Calculated properties

formula  symmetry  functional  result
C20H24N2O10  #2  r2SCAN+rVV10  per-atom electron population of the occupied N(2p) states 3.7; mean energy of the filled nitrogen 2p states measured from the valence band edge -7.38 eV
CsU2O4F5  #63  r2SCAN  per-atom electron population of the occupied Cs(5p) states 6.0; mean energy of the filled cesium 5p states measured from the valence band edge -5.48 eV; per-atom electron population of the occupied U(6d) states 1.5; mean energy of the filled uranium 6d states measured from the valence band edge -3.17 eV; per-atom electron population of the occupied U(5f) states 2.6; mean energy of the filled uranium 5f states measured from the valence band edge -1.48 eV